DFT results

Crystal	Space group	Case	Theory	Remark	Result
Ni2AlSi2	P-3m1	-	v2-sregTM	-	mean density of states in a window of roughly ±0.4 eV centred on E_F 0.276 states/eV per atom
YCoFeSiGe	Pmn21	2 + 2 superlattice	r²SCAN	-	mean density of states in a window of roughly ±0.4 eV centred on E_F 0.526 states/eV per atom
InGaBiAs	P-4m2	2 + 2 superlattice	HSE06	-	mean density of states in a window of roughly ±0.4 eV centred on E_F 0.059 states/eV per atom
HfNi4Hg	F-43m	-	HSE06	-	mean density of states in a window of roughly ±0.4 eV centred on E_F 0.485 states/eV per atom
tetragonal Pt₂IrMn	P4/mmm, No. 123	-	r²SCAN	not the ground state	mean density of states in a window of roughly ±0.4 eV centred on E_F 0.817 states/eV per atom; near-E_F spin polarization 34.95 %; VRH shear modulus G 124.5 GPa; Hill-averaged Young's modulus 320.2 GPa; c11 363.9 GPa; c12 192.4 GPa
hcp lutetium	-	-	LDA	-	mean density of states in a window of roughly ±0.4 eV centred on E_F 1.534 states/eV per atom
cubic IrRuGaTi	F4̄3m, No. 216	1/1 SL	optB86b-vdW	-	mean density of states in a window of roughly ±0.4 eV centred on E_F 0.282 states/eV per atom
tetragonal TaSbRh₆	P4/mmm, No. 123	1/1 SL	r²SCAN	-	mean density of states in a window of roughly ±0.4 eV centred on E_F 0.617 states/eV per atom
tetragonal AlCuV	P4/nmm, No. 129	-	OFR2	-	mean density of states in a window of roughly ±0.4 eV centred on E_F 0.565 states/eV per atom
NbMo5	C2/m	-	PBEsol	-	mean density of states in a window of roughly ±0.4 eV centred on E_F 0.555 states/eV per atom; VRH shear modulus G 118.5 GPa; Hill-averaged Young's modulus 309.3 GPa; Γ-point frequency of the computational cell's topmost phonon branch 270.8 cm-1; ν_H 0.305; isotropic aggregate V_P 6.455 km/s
monoclinic Bi₂Fe₂Sr₂N	C2/m, No. 12	-	LDA	not the ground state	mean density of states in a window of roughly ±0.4 eV centred on E_F 0.697 states/eV per atom; maximum local spin moment 0.000 Bohr magnetons; near-E_F spin polarization -4.00 %
monoclinic NiCoPt₂Pd₂	P2₁/m, No. 11	2/2 SL	HSE06	-	mean density of states in a window of roughly ±0.4 eV centred on E_F 0.342 states/eV per atom; near-E_F spin polarization -21.60 %; maximum local spin moment 2.414 Bohr magnetons